{"formula": "CaAl₂O₄-II", "case": "missing O atom, at (0.49, 0.66, 0.56) on a 4e lattice site", "xc": "DD-RSH-CAM", "remark": "further charges may be stable", "transition level ε(0/2+) measured from the VBM [eV]": 5.35, "transition level ε(0/2+) measured down from the CBM [eV]": 3.19}
{"formula": "Mg2 S3 Zn1", "sg": "Cc, No. 9", "case": "N dopant on a S site, Wyckoff position 4a at (0.38, 0.24, 0.62), chemical potentials most favourable to the defect", "xc": "r2SCAN with HSE06 band edges", "remark": "further charges may be stable", "energy of defect formation with the Fermi level at the gap centre [eV]": 1.81}
{"formula": "TlMo2O2Cl7", "sg": "Pmmn", "xc": "r2SCAN+U+rVV10", "monolayer electron affinity [eV]": 4.92, "layer thickness d (between outermost atomic centres) [Å]": 8.76, "interlayer d-spacing of the bulk [Å]": 8.81, "d_min (interlayer, atom to atom) [Å]": 3.07}
{"formula": "Ba2SrSb2", "sg": "P21/c", "case": "(100) surface, ending in Ba over Sb", "xc": "r2SCAN+rVV10", "surface formation energy [J/m^2]": 0.59}